{"formula": "tetragonal Sc2Os", "sg": "I4/mmm", "case": "He interstitial", "xc": "r2SCAN", "binding energy (BE) of one additional He atom [eV]": -1.46, "relaxation volume Ω_rel of an interstitial helium atom [Å³]": 5.1, "change in the cell's net magnetic moment due to a single helium interstitial [μ_B]": 0.00}
{"formula": "trigonal calcium metatantalate", "sg": "P-31m", "case": "He interstitial", "xc": "r2SCAN", "binding energy (BE) of one additional He atom [eV]": -0.75, "relaxation volume Ω_rel of an interstitial helium atom [Å³]": 2.2}